First-principles data

| compound | system | functional | mean lateral stress (at the highest normal stress, tension positive) [GPa] | shear stress on the boundary plane (at the highest normal stress) [GPa] |
|---|---|---|---|---|
| substitutional mercury impurity at the Σ5 (210)[001] symmetric tilt grain boundary in face-centered cubic aluminum | one Hg atom per 0.18 nm² of GB area, tension normal to the GB at 0 K, lateral lattice parameters fixed, 32-site bicrystal, minimum width 4.0 Å, GB spacing 15 Å | r2SCAN meta-GGA | 4.0 | 0.0 |
| Re substituting for Mo at the Σ3 (111)[1-10] symmetric tilt grain boundary in bcc Mo | one Re atom per 0.17 nm² of GB area, tension normal to the GB at 0 K, lateral lattice parameters fixed, 30-site bicrystal, minimum width 4.5 Å, GB spacing 14 Å | r2SCAN meta-GGA | 25.9 | 0.0 |